Simulation summary

ωB97M-V//r2SCAN+rVV10 run on α-cristobalite SiO2(101) with 4.9 single silanols per nm², reaction O-Ru(C5H5)* + H2 → O-RuH* + CpH (co-reactant's ligand exchange; following O-H* + RuCp2 → O-Ru(C5H5)* + CpH; the grafted Ru is bonded to one O and one OH of the surface), 1.63 nm² cell (remark: r2SCAN+rVV10 missed its lab check on barriers; a spin crossing wasn't calculated) finished: Ea (relative to the adsorbed state) = 1.53 eV, TS energy vs. separated reactants = 1.15 eV, reverse barrier from the adsorbed products = 0.79 eV, Ea,overall incl. desorption (largest energy increase from any state to a later one) = 3.22 eV
RPBE//r2SCAN+rVV10 run on Pt(111) (clean surface), reaction C2H5O* → C2H4O + H* at a full inhibitor layer of ethanol (bound by EtOH → C2H5O* + ½ H2; 4.2 per nm²), A = 1.67 nm² per cell (remark: r2SCAN+rVV10 missed its lab check on layers' densities and losses; other bonds change too) finished: energy barrier to reaction = 0.91 eV, ΔE_rxn (adsorbed products) = 0.60 eV, reaction energy ΔE, products fully separated = 0.53 eV, desorption energy of the gaseous by-product = -0.07 eV
HSE06-D3(BJ)//r2SCAN+rVV10 run on amorphous Si3N4 with 4.3×10¹⁴ cm⁻² NH2 and 4.3×10¹⁴ cm⁻² NH, reaction HfI4 → HfI3* + I*, A = 1.16 nm² per cell (remark: r2SCAN+rVV10 missed its lab check on barriers; includes a surface proton's move; its edge-sharing tetrahedra may be unusually reactive; one patch of a glass that a learned potential made; the saddle may be that of another motion; the slab has a lower form) finished: activation energy Ea referenced to the adsorbed state = 1.94 eV
r2SCAN+rVV10 run on Ge(100)-p(2×2) (bare surface, buckled dimers), reaction PCl3 → PCl2* + Cl*, A = 1.28 nm² per cell (remark: this method missed its lab check on barriers; a lower path may exist) finished: activation energy Ea referenced to the adsorbed state = 0.38 eV, apparent activation energy relative to the separated reactants = -0.57 eV
optB88-vdW//r2SCAN+rVV10 run on Mo(110) (clean surface), reaction HfCp(NMe2)3 → Hf(NMe2)3* + C5H5* (HfCp(NMe2)3 = (cyclopentadienyl)tris(dimethylamido)hafnium), A = 1.12 nm² per cell (remark: r2SCAN+rVV10 missed its lab check on barriers; a higher saddle may lie on the way; crowded by its periodic images; the saddle covers only part of the step) finished: activation energy Ea referenced to the adsorbed state = 0.90 eV, apparent activation energy relative to the separated reactants = -1.99 eV
rev-vdW-DF2//r2SCAN+rVV10 run on amorphous Al2O3 with 7.2 OH per nm², reaction HfCl4 → HfCl3* + Cl*, 1.11 nm² cell (remark: r2SCAN+rVV10 missed its lab check on barriers; includes a surface proton's move; one patch of a glass that a learned potential made; other bonds change too; the slab has a lower form) finished: activation energy Ea referenced to the adsorbed state = 0.12 eV
RPBE//r2SCAN+rVV10 run on F-covered monoclinic HfO2(-111), 18.3 F atoms/nm², ligand transfer F* + Si(CH3)4 → CH3* + SiF(CH3)3, which hands CH3 to a top Hf atom (originally bonded to 5 F and 3 O), surface area of 1.31 nm² per cell (remark: r2SCAN+rVV10 missed its lab check on barriers; a higher saddle may lie on the way; other bonds change too; the starting site has a lower form; the surface is metastable, as it has a lower form) finished: activation energy Ea, referenced to the adsorbed state = 2.62 eV, ETS relative to the separated reactants = 2.92 eV, reverse barrier from the adsorbed products = 0.78 eV
r2SCAN+rVV10 run on clean Si(001)-2x1 with its in-plane lattice constant changed by +3.0%, reaction Si2H6(g) → SiH3* + SiH3* (dissociative adsorption; the two halves go to facing atoms of two dimer rows) at whichever two nearby dimer atoms give the lowest path (bare Si and bare Si), A = 2.51 nm² per surface cell (remark: this method missed its lab check on barriers; a bare dimer is flat rather than buckled in some state; a barrierless path may exist; a spin crossing wasn't calculated; on this stretched face a flat dimer may be lower) finished: Ea (relative to the adsorbed state) = 0.50 eV, TS energy vs. separated reactants = -0.12 eV, barrier for the reverse reaction = 2.41 eV, overall energy barrier (largest rise from any state to a later one) = 0.50 eV